Computed values

When the manganese scandium titanium oxide MnScTiO5 (space group P-1) is calculated with r2SCAN+U, the volume is 10.9 Å³ per atom.
We ran r²SCAN on gallium phosphate (space group P21) and found that its shear modulus is 27 GPa and its Young's modulus is 55 GPa.
We ran r2SCAN+U, by a search for non-collinear orders on Na7TaMo4Tc3O24 (space group P1) and found that its net moment with spins free to turn is 0.00 μB per formula unit.
We ran r2SCAN+U on the nickel molybdenum oxide Ni3MoO6 (space group R3) and found that its shear modulus is 73 GPa and its Young's modulus is 191 GPa.
We ran HSE on BaSrMgWO6 (space group F-43m) and found that its calculated least direct gap is 4.40 eV.
We ran r²SCAN on the sodium manganese phosphide Na3Mn2P3 (space group P21/c) and found that its formation energy is -0.65 eV per atom.
When Bi2TcO5 (space group P4/ncc) is calculated with r2SCAN+rVV10, the formation energy is -1.36 eV per atom.
When V2OCl4 (space group C2/m) is calculated with r2SCAN+U+rVV10, the largest atomic moment is 1.43 μB, the magnetisation is 0.00 T and the lead of parallel spins over the best other order is -3 meV per magnetic atom.